Computed values

Task: estimate the DFT (PBEsol) result for BaSnN<sub>2</sub> (space group #122).
Answer: hole mass (harmonic mean over directions) 1.235 m_e, shear modulus (Hill average) 32.25 GPa, Young's modulus (Hill average) 86.07 GPa, elastic constant C11 196.2 GPa, elastic constant C12 67.53 GPa and elastic constant C13 65.09 GPa

Task: estimate the TASK result for Au<sub>2</sub>HgGeS<sub>2</sub>Se<sub>2</sub> (space group #5) (remark: doubtful).
Answer: hole mass (harmonic mean over directions) 0.998 m_e

Task: estimate the DFT (r2SCAN) result for RbScGeBr<sub>6</sub> (space group #149) (remark: doubtful: two programs disagree under PBEsol).
Answer: hole mass (harmonic mean over directions) 6.218 m_e

Task: estimate the r2SCAN+rVV10 result for Cd<sub>2</sub>Zn<sub>3</sub>SSe<sub>4</sub> (space group #160).
Answer: hole mass (harmonic mean over directions) 0.365 m_e

Q: What does mBJ give for TlVF6 (space group R-3m)?
A: The hole mass (harmonic mean over directions) is 2.245 m_e.

Q: What does r2SCAN+D3(BJ) give for YCdNS (space group #166)?
A: The hole mass (harmonic mean over directions) is 0.407 m_e.

Task: estimate the r2SCAN+D3(BJ)-ATM result for Fr<sub>2</sub>PI<sub>3</sub>Br<sub>2</sub> (space group #8).
Answer: hole mass (harmonic mean over directions) 1.672 m_e and energy of mixing from Fr2PBr5 and Fr2PI5 in the I4mm structure 7.735 meV/atom

Task: estimate the r2SCAN+D3(BJ) result for InGaS2Te (space group Cc) (remark: doubtful).
Answer: hole mass (harmonic mean over directions) 1.913 m_e

Q: What does DFT-LDA give for MgCd<sub>2</sub>Zn<sub>3</sub>S<sub>6</sub> (space group #156)?
A: The hole mass (harmonic mean over directions) is 0.511 m_e.

Task: estimate the DFT (r2SCAN) result for KBTiO<sub>4</sub> (space group #82) (remark: doubtful).
Answer: hole mass (harmonic mean over directions) 2.151 m_e

Q: What does DFT (PBEsol) give for Na<sub>2</sub>LiAu<sub>3</sub>C<sub>6</sub> (space group #155)?
A: The hole mass (harmonic mean over directions) is 0.862 m_e, the shear modulus (Hill average) is 19.19 GPa, the Young's modulus (Hill average) is 49.48 GPa, the elastic constant C11 is 20.77 GPa, the elastic constant C12 is 15.69 GPa and the elastic constant C13 is -1.80 GPa.

Task: estimate the N12 result for In2SSe2 (space group I41md).
Answer: hole mass (harmonic mean over directions) 0.519 m_e

Q: What does DFT (r2SCAN) give for AcLuS<sub>3</sub> (space group #63)?
A: The hole mass (harmonic mean over directions) is 0.533 m_e.

Q: What does TASK give for Be2Sn2P3Bi (space group C2)?
A: The hole mass (harmonic mean over directions) is 0.172 m_e.

Task: estimate the DFT (PBEsol) result for LaAuOS (space group #67).
Answer: hole mass (harmonic mean over directions) 0.269 m_e, shear modulus (Hill average) 34.08 GPa, Young's modulus (Hill average) 90.27 GPa, Poisson's ratio (Hill average) 0.325 and longitudinal speed of sound in a polycrystal 3.931 km/s

Task: estimate the r2SCAN+D3(BJ) result for Li<sub>2</sub>TeBr<sub>6</sub> (space group #148).
Answer: hole mass (harmonic mean over directions) 2.042 m_e and highest zone-centre vibration of the computed cell 271.9 cm⁻¹